{"formula": "BeHgSe2", "sg": "P-4m2, tetragonal", "xc": "r²SCAN", "B/G": 2.38, "vl [km/s]": 3.81, "vt [km/s]": 1.98, "mean sound velocity vm [km/s]": 2.21, "Debye temperature (ΘD) [K]": 233, "minimal lattice thermal conductivity (k_min) [W m⁻¹ K⁻¹]": 0.54}
{"formula": "Ga12AgSc4", "sg": "Im-3m, cubic", "xc": "r²SCAN", "remark": "metallic, and in good metals electrons carry most of the heat", "B/G": 2.16, "vl [km/s]": 4.69, "vt [km/s]": 2.51, "mean sound velocity vm [km/s]": 2.81, "Debye temperature (ΘD) [K]": 323, "minimal lattice thermal conductivity (k_min) [W m⁻¹ K⁻¹]": 0.81}
{"formula": "Pt4Co2Fe3", "sg": "C2/m, monoclinic", "xc": "r²SCAN", "remark": "metallic, and in good metals electrons carry most of the heat", "B/G": 2.73, "vl [km/s]": 4.70, "vt [km/s]": 2.33, "mean sound velocity vm [km/s]": 2.61, "Debye temperature (ΘD) [K]": 327, "minimal lattice thermal conductivity (k_min) [W m⁻¹ K⁻¹]": 0.92}
{"formula": "KSc(C2O4)2·2H2O", "sg": "P6222", "xc": "r2SCAN+rVV10", "B/G": 3.80, "vl [km/s]": 5.72, "vt [km/s]": 2.53, "mean sound velocity vm [km/s]": 2.85, "Debye temperature (ΘD) [K]": 363, "minimal lattice thermal conductivity (k_min) [W m⁻¹ K⁻¹]": 1.1}
{"formula": "Nb3Ta2C4", "sg": "C2/m, monoclinic", "xc": "r²SCAN", "remark": "metallic, and in good metals electrons carry most of the heat", "B/G": 1.55, "vl [km/s]": 6.86, "vt [km/s]": 4.04, "mean sound velocity vm [km/s]": 4.47, "Debye temperature (ΘD) [K]": 578, "minimal lattice thermal conductivity (k_min) [W m⁻¹ K⁻¹]": 1.6}
{"formula": "perovskite VSrO3", "xc": "r2SCAN+U", "B/G": 1.90, "vl [km/s]": 7.77, "vt [km/s]": 4.32, "mean sound velocity vm [km/s]": 4.81, "Debye temperature (ΘD) [K]": 637, "minimal lattice thermal conductivity (k_min) [W m⁻¹ K⁻¹]": 1.8}
{"formula": "LiCu2BP2O10H2", "sg": "C2/c, monoclinic", "xc": "r²SCAN", "B/G": 1.40, "vl [km/s]": 6.10, "vt [km/s]": 3.69, "mean sound velocity vm [km/s]": 4.08, "Debye temperature (ΘD) [K]": 570, "minimal lattice thermal conductivity (k_min) [W m⁻¹ K⁻¹]": 1.7}
{"formula": "Y2Pd3ZnGa4", "sg": "P-4m2", "xc": "r²SCAN", "remark": "metallic, and in good metals electrons carry most of the heat", "B/G": 4.71, "vl [km/s]": 4.31, "vt [km/s]": 1.75, "mean sound velocity vm [km/s]": 1.99, "Debye temperature (ΘD) [K]": 225, "minimal lattice thermal conductivity (k_min) [W m⁻¹ K⁻¹]": 0.63}
{"formula": "Hf2VFe5B2", "sg": "P4/mbm", "xc": "r²SCAN", "remark": "metallic, and in good metals electrons carry most of the heat", "B/G": 1.56, "vl [km/s]": 6.50, "vt [km/s]": 3.82, "mean sound velocity vm [km/s]": 4.24, "Debye temperature (ΘD) [K]": 565, "minimal lattice thermal conductivity (k_min) [W m⁻¹ K⁻¹]": 1.6}
{"formula": "Ga2Ir3La5", "sg": "I2_13, cubic", "xc": "r²SCAN", "remark": "metallic, and in good metals electrons carry most of the heat", "B/G": 3.62, "vl [km/s]": 3.37, "vt [km/s]": 1.51, "mean sound velocity vm [km/s]": 1.71, "Debye temperature (ΘD) [K]": 174, "minimal lattice thermal conductivity (k_min) [W m⁻¹ K⁻¹]": 0.42}
{"formula": "Ba2MgTaO6", "sg": "Fm-3m", "xc": "r²SCAN", "remark": "metallic, and in good metals electrons carry most of the heat", "B/G": 1.89, "vl [km/s]": 5.60, "vt [km/s]": 3.12, "mean sound velocity vm [km/s]": 3.47, "Debye temperature (ΘD) [K]": 431, "minimal lattice thermal conductivity (k_min) [W m⁻¹ K⁻¹]": 1.1}
{"formula": "FeNb3Zr2", "sg": "R-3m, rhombohedral", "xc": "r²SCAN", "remark": "metallic, and in good metals electrons carry most of the heat", "B/G": 2.94, "vl [km/s]": 5.21, "vt [km/s]": 2.52, "mean sound velocity vm [km/s]": 2.84, "Debye temperature (ΘD) [K]": 317, "minimal lattice thermal conductivity (k_min) [W m⁻¹ K⁻¹]": 0.81}
{"formula": "Ga2Pd5", "sg": "Pnma, orthorhombic", "xc": "r²SCAN", "remark": "metallic, and in good metals electrons carry most of the heat", "B/G": 2.93, "vl [km/s]": 4.76, "vt [km/s]": 2.30, "mean sound velocity vm [km/s]": 2.59, "Debye temperature (ΘD) [K]": 315, "minimal lattice thermal conductivity (k_min) [W m⁻¹ K⁻¹]": 0.87}
{"formula": "V2O3", "sg": "C2/c", "xc": "r2SCAN+U", "B/G": 2.22, "vl [km/s]": 8.40, "vt [km/s]": 4.46, "mean sound velocity vm [km/s]": 4.98, "Debye temperature (ΘD) [K]": 686, "minimal lattice thermal conductivity (k_min) [W m⁻¹ K⁻¹]": 2.1, "experiment": "V2O3 (phase not stated): Debye temperature 585 K (0.4 to 30 K, calorimetric, low-temperature phase range); V2O3 (α-Al2O3 type (trigonal), R-3c): longitudinal speed of sound 7.517 km/s (single crystal, 273 K, Hill average, ultrasonic pulse), transverse speed of sound 4.058 km/s (single crystal, 273 K, Hill average, ultrasonic pulse)"}
{"formula": "Pt4La3P2", "sg": "C2/m, monoclinic", "xc": "r²SCAN", "remark": "metallic, and in good metals electrons carry most of the heat", "B/G": 3.02, "vl [km/s]": 4.05, "vt [km/s]": 1.94, "mean sound velocity vm [km/s]": 2.18, "Debye temperature (ΘD) [K]": 233, "minimal lattice thermal conductivity (k_min) [W m⁻¹ K⁻¹]": 0.57}
{"formula": "Pt3Ir", "sg": "P4/nmm, tetragonal", "xc": "r²SCAN", "remark": "metallic, and in good metals electrons carry most of the heat", "B/G": 3.40, "vl [km/s]": 4.37, "vt [km/s]": 2.01, "mean sound velocity vm [km/s]": 2.26, "Debye temperature (ΘD) [K]": 273, "minimal lattice thermal conductivity (k_min) [W m⁻¹ K⁻¹]": 0.77}
{"formula": "Pd2RhNi", "sg": "Cm, monoclinic", "xc": "r²SCAN", "remark": "metallic, and in good metals electrons carry most of the heat", "B/G": 2.44, "vl [km/s]": 5.22, "vt [km/s]": 2.69, "mean sound velocity vm [km/s]": 3.01, "Debye temperature (ΘD) [K]": 374, "minimal lattice thermal conductivity (k_min) [W m⁻¹ K⁻¹]": 1.0}
{"formula": "C2H4O", "sg": "P21/c", "xc": "r2SCAN+rVV10", "B/G": 1.92, "vl [km/s]": 4.00, "vt [km/s]": 2.22, "mean sound velocity vm [km/s]": 2.47, "Debye temperature (ΘD) [K]": 365, "minimal lattice thermal conductivity (k_min) [W m⁻¹ K⁻¹]": 1.2}
{"formula": "CrPd2O6", "sg": "P-1, triclinic", "xc": "r2SCAN+rVV10", "B/G": 1.77, "vl [km/s]": 4.90, "vt [km/s]": 2.78, "mean sound velocity vm [km/s]": 3.09, "Debye temperature (ΘD) [K]": 412, "minimal lattice thermal conductivity (k_min) [W m⁻¹ K⁻¹]": 1.2}
{"formula": "Ca3GeSi2O9", "sg": "P-1", "xc": "r²SCAN", "B/G": 2.05, "vl [km/s]": 7.03, "vt [km/s]": 3.82, "mean sound velocity vm [km/s]": 4.27, "Debye temperature (ΘD) [K]": 532, "minimal lattice thermal conductivity (k_min) [W m⁻¹ K⁻¹]": 1.4}
{"formula": "CdRhHo4", "sg": "F-43m, cubic", "xc": "r²SCAN", "remark": "metallic, and in good metals electrons carry most of the heat", "B/G": 2.20, "vl [km/s]": 3.29, "vt [km/s]": 1.75, "mean sound velocity vm [km/s]": 1.95, "Debye temperature (ΘD) [K]": 198, "minimal lattice thermal conductivity (k_min) [W m⁻¹ K⁻¹]": 0.44}
{"formula": "indium(II) sulfide", "sg": "Pnnm, orthorhombic", "xc": "r²SCAN", "B/G": 1.41, "vl [km/s]": 3.30, "vt [km/s]": 1.99, "mean sound velocity vm [km/s]": 2.20, "Debye temperature (ΘD) [K]": 225, "minimal lattice thermal conductivity (k_min) [W m⁻¹ K⁻¹]": 0.48}
{"formula": "Cu3PtY3", "sg": "Imm2, orthorhombic", "xc": "r²SCAN", "remark": "metallic, and in good metals electrons carry most of the heat", "B/G": 4.33, "vl [km/s]": 3.79, "vt [km/s]": 1.59, "mean sound velocity vm [km/s]": 1.80, "Debye temperature (ΘD) [K]": 195, "minimal lattice thermal conductivity (k_min) [W m⁻¹ K⁻¹]": 0.51}
{"formula": "AlZn6Sr12", "sg": "Im-3, cubic", "xc": "r²SCAN", "remark": "metallic, and in good metals electrons carry most of the heat", "B/G": 1.96, "vl [km/s]": 3.02, "vt [km/s]": 1.66, "mean sound velocity vm [km/s]": 1.85, "Debye temperature (ΘD) [K]": 166, "minimal lattice thermal conductivity (k_min) [W m⁻¹ K⁻¹]": 0.32}